Simulation summary

Calculations on the reaction Ga* + TMEDA(g) → Ga(TMEDA)* (TMEDA = tetramethylethylenediamine) at a top Ga atom (originally bonded to 5 F) on GaF$_{3}$(01-12) at its fivefold site (2.01 nm² cell) with ωB97M-V//r2SCAN+rVV10 (remark: not checked against measurements) yield a ligand uptake energy (negative = exothermic) of -3.30 eV.

Calculations on the reaction Sn(CH3COO)3* + CH3COOH(g) → Sn(CH3COO)4* + H* (on O) at a top Sn atom (originally bonded to 5 O) on clean rutile SnO$_{2}$(110) surface (1.29 nm² cell) with r2SCAN+rVV10 (remark: not checked against measurements; a state may be metastable; crowded by its periodic images; sensitive to the slab's thickness) yield a ligand uptake energy (negative = exothermic) of -0.60 eV.

With r2SCAN+rVV10, we obtain for the reaction Sn* + F* + HCOOH(g) → Sn(HCOO)* + HF(g) at a top Sn atom (originally bonded to 6 F) on SnF4(001) (1.65 nm² cell) (remark: not checked against measurements) a ligand uptake energy (negative = exothermic) of 0.00 eV.

Calculations on the reaction In(hfac)2* + Hhfac(g) → In(hfac)3* + H* (on O) at a top In atom (originally bonded to 5 O) on clean bixbyite In$_{2}$O$_{3}$(111) (1.78 nm² cell) with HSE06-D3(BJ)//r2SCAN+rVV10 (remark: not checked against measurements; a state may be metastable; crowded by its periodic images) yield a ligand uptake energy (negative = exothermic) of -1.08 eV.

With r2SCAN+rVV10, we obtain for the reaction Ga(OCH3)2* + CH3OH(g) → Ga(OCH3)3* + H* (on O) at a top Ga atom (originally bonded to 3 O) on clean (010) facet of β-Ga$_{2}$O$_{3}$ (1.37 nm² cell) (remark: not checked against measurements; the surface is metastable, as it has a lower form) a ligand uptake energy (negative = exothermic) of -1.44 eV.

Calculations on the reaction Zr(C2H5)2* + F* + C2H6(g) → Zr(C2H5)3* + HF(g) at a top Zr atom (originally bonded to already come out onto the surface, 6.4 Å from its site, and has 6 F) on fluorine-terminated m-ZrO$_{2}$(-111) with a F surface density of 18.0 nm⁻² (in a rebuilt form of the surface, 1.33 nm² cell) with ωB97M-V//r2SCAN+rVV10 (remark: not checked against measurements; includes a rearrangement of the surface; the surface has many rebuilt forms, and lower ones may exist; the surface is metastable, as it has a lower form) yield a ligand uptake energy (negative = exothermic) of 2.91 eV.

With HSE06-D3(BJ)//r2SCAN+rVV10, we obtain for the reaction Mg* + HCOOH(g) → Mg(HCOO)* + H* (on O) at a top Mg atom (originally bonded to 5 O) on bare MgO(100) (1.41 nm² cell) (remark: not checked against measurements) a ligand uptake energy (negative = exothermic) of -1.66 eV.

Calculations on the reaction ZrBr* + F* + SiBr4(g) → ZrBr2* + SiFBr3(g) at a top Zr atom (originally bonded to 6 F) on (100) face of β-ZrF$_{4}$ (1.54 nm² cell) with RPBE//r2SCAN+rVV10 (remark: not checked against measurements; a state may be metastable) yield a ligand uptake energy (negative = exothermic) of 0.26 eV.

With RPBE//r2SCAN+rVV10, we obtain for the reaction YCl* + F* + HCl(g) → YCl2* + HF(g) at a top Y atom (originally bonded to 3 O and 3 F) on fluorinated bixbyite Y2O3(111), with 3.1 F per nm² (1.94 nm² cell) (remark: not checked against measurements; a state may be metastable) a ligand uptake energy (negative = exothermic) of 0.24 eV.

Calculations on the reaction Li* + F* + Si(CH3)3(OCH3)(g) → Li(OCH3)* + SiF(CH3)3(g) at a top Li atom (originally bonded to 5 F) on (100)-oriented LiF surface (1.18 nm² cell) with RPBE//r2SCAN+rVV10 (remark: not checked against measurements) yield a ligand uptake energy (negative = exothermic) of 0.65 eV.

With rev-vdW-DF2//r2SCAN+rVV10, we obtain for the reaction Zn* + Hacac(g) → Zn(acac)* + H* (on O) at a top Zn atom (originally bonded to 3 O) on clean wurtzite ZnO(10-10) surface (1.34 nm² cell) (remark: not checked against measurements) a ligand uptake energy (negative = exothermic) of -2.06 eV.

With rev-vdW-DF2//r2SCAN+rVV10, we obtain for the reaction La(NMe2)2* + F* + HNMe2(g) → La(NMe2)3* + HF(g) at a top La atom (originally bonded to 9 F) on (0001)-oriented LaF$_{3}$ surface (1.33 nm² cell) (remark: not checked against measurements; a state may be metastable) a ligand uptake energy (negative = exothermic) of 2.16 eV.

With HSE06-D3(BJ)//r2SCAN+rVV10, we obtain for the reaction Al* + F* + HI(g) → AlI* + HF(g) at a top Al atom (originally bonded to 4 F and 2 O) on amorphous AlOF (in a rebuilt form of the surface, 1.39 nm² cell) (remark: not checked against measurements; one site of one small amorphous model) a ligand uptake energy (negative = exothermic) of 0.04 eV.

Calculations on the reaction Cr* + CH3SH(g) → Cr(SCH3)* + H* (on O) at a top Cr atom (originally bonded to 5 O) on Cr$_{2}$O$_{3}$(01-12) at zero adsorbate coverage (1.32 nm² cell) with r2SCAN+rVV10 (remark: not checked against measurements) yield a ligand uptake energy (negative = exothermic) of -1.60 eV.

Calculations on the reaction HfI2* + F* + SiI4(g) → HfI3* + SiFI3(g) at a top Hf atom (originally bonded to 5 F and 1 O) on amorphous HfO$_{2}$ surface with an F coverage of 6.7 nm⁻² (1.19 nm² cell) with RPBE//r2SCAN+rVV10 (remark: not checked against measurements; a state may be metastable; one patch of a glass that a learned potential made; the surface is metastable, as it has a lower form) yield a ligand uptake energy (negative = exothermic) of 0.16 eV.

Calculations on the reaction Zr* + F* + Si(CH3)3(OCH3)(g) → Zr(OCH3)* + SiF(CH3)3(g) at a top Zr atom (originally bonded to 6 F) on (-111) face of β-ZrF$_{4}$ (1.80 nm² cell) with ωB97M-V//r2SCAN+rVV10 (remark: not checked against measurements) yield a ligand uptake energy (negative = exothermic) of -0.43 eV.

Calculations on the reaction Zr* + pyridine(g) → Zr(py)* (py = pyridine) at a top Zr atom (originally bonded to already come out onto the surface, 6.4 Å from its site, and has 6 F) on fluorine-terminated m-ZrO$_{2}$(-111) with a F surface density of 18.0 nm⁻² (in a rebuilt form of the surface, 1.33 nm² cell) with HSE06-D3(BJ)//r2SCAN+rVV10 (remark: not checked against measurements; includes a rearrangement of the surface; the surface has many rebuilt forms, and lower ones may exist; the surface is metastable, as it has a lower form) yield a ligand uptake energy (negative = exothermic) of -1.80 eV.

With RPBE//r2SCAN+rVV10, we obtain for the reaction Sc* + F* + SiBr4(g) → ScBr* + SiFBr3(g) at a top Sc atom (originally bonded to 5 F) on ScF$_{3}$(100) at its fivefold site (1.62 nm² cell) (remark: not checked against measurements) a ligand uptake energy (negative = exothermic) of -0.18 eV.

Calculations on the reaction Ni* + DME(g) → Ni(DME)* (DME = 1,2-dimethoxyethane) at a top Ni atom (originally bonded to 5 Cl) on (10-14)-oriented NiCl$_{2}$ surface (1.44 nm² cell) with HSE06-D3(BJ)//r2SCAN+rVV10 (remark: not checked against measurements) yield a ligand uptake energy (negative = exothermic) of -1.03 eV.

With HSE06-D3(BJ)//r2SCAN+rVV10, we obtain for the reaction Hf* + F* + SiI4(g) → HfI* + SiFI3(g) at the added Hf atom (originally bonded to 6 F) on HfF$_{4}$(100) carrying one additional HfF$_{4}$ formula unit (1.52 nm² cell) (remark: not checked against measurements) a ligand uptake energy (negative = exothermic) of -0.25 eV.

Calculations on the reaction Co(PEt3)* + PEt3(g) → Co(PEt3)2* at a top Co atom (originally bonded to 5 Cl) on (10-14)-oriented CoCl$_{2}$ surface (1.49 nm² cell) with rev-vdW-DF2//r2SCAN+rVV10 (remark: not checked against measurements; another spin state is close in energy; crowded by its periodic images; its electronic state is in doubt) yield a ligand uptake energy (negative = exothermic) of -0.80 eV.

With ωB97M-V//r2SCAN+rVV10, we obtain for the reaction ZnI* + F* + HI(g) → ZnI2* + HF(g) at a top Zn atom (originally bonded to 5 F) on (110)-oriented ZnF$_{2}$ surface (1.65 nm² cell) (remark: not checked against measurements; a state may be metastable) a ligand uptake energy (negative = exothermic) of -0.20 eV.

With ωB97M-V//r2SCAN+rVV10, we obtain for the reaction Ga* + Cl* + CH4(g) → Ga(CH3)* + HCl(g) at a top Ga atom (originally bonded to 3 N and 2 Cl) on GaN(0001), with three Cl for every four top Ga atoms (1.05 nm² cell) (remark: not checked against measurements; the polar slab has an unscreened field) a ligand uptake energy (negative = exothermic) of 1.27 eV.

With rev-vdW-DF2//r2SCAN+rVV10, we obtain for the reaction Ti(hfac)* + Hhfac(g) → Ti(hfac)2* + H* (on O) at a top Ti atom (originally bonded to 5 O) on pristine anatase TiO$_{2}$(101) (1.55 nm² cell) (remark: not checked against measurements; a state may be metastable; crowded by its periodic images) a ligand uptake energy (negative = exothermic) of -0.07 eV.

With HSE06-D3(BJ)//r2SCAN+rVV10, we obtain for the reaction Si* + F* + NH3(g) → Si(NH2)* + HF(g) at a top Si atom (originally bonded to 3 O and 1 F) on (101) surface of α-cristobalite SiO$_{2}$ with 4.9 F/nm² (1.63 nm² cell) (remark: not checked against measurements) a ligand uptake energy (negative = exothermic) of 0.67 eV.

With HSE06-D3(BJ)//r2SCAN+rVV10, we obtain for the reaction Al* + F* + H2(g) → AlH* + HF(g) at a top Al atom (originally bonded to 5 F) on α-AlF$_{3}$(11-20) surface (1.39 nm² cell) (remark: not checked against measurements) a ligand uptake energy (negative = exothermic) of 1.56 eV.

Calculations on the reaction Mg(NMe3)* + NMe3(g) → Mg(NMe3)2* at a top Mg atom (originally bonded to 5 Cl) on (10-14)-oriented MgCl$_{2}$ surface (1.56 nm² cell) with ωB97M-V//r2SCAN+rVV10 (remark: not checked against measurements; a state may be metastable) yield a ligand uptake energy (negative = exothermic) of -0.30 eV.

With r2SCAN+rVV10, we obtain for the reaction Al* + F* + Si(CH3)3(OCH3)(g) → Al(OCH3)* + SiF(CH3)3(g) at a top Al atom (originally bonded to 2 O and 2 F) on amorphous Al$_{2}$O$_{3}$ surface with an F coverage of 7.2 nm⁻² (1.11 nm² cell) (remark: not checked against measurements; one patch of a glass that a learned potential made; the surface is metastable, as it has a lower form) a ligand uptake energy (negative = exothermic) of -0.46 eV.

With ωB97M-V//r2SCAN+rVV10, we obtain for the reaction Y* + PMe3(g) → Y(PMe3)* at a top Y atom (originally bonded to 8 F) on YF3(010) (1.66 nm² cell) (remark: not checked against measurements) a ligand uptake energy (negative = exothermic) of -1.04 eV.

Calculations on the reaction Cu(hfac)* + PMe3(g) → Cu(hfac)(PMe3)* at the added Cu atom (originally bonded to 3 Cu) on Cu(111) with an adatom (1.37 nm² cell) with rev-vdW-DF2//r2SCAN+rVV10 (remark: not checked against measurements; a state may be metastable) yield a ligand uptake energy (negative = exothermic) of -1.54 eV.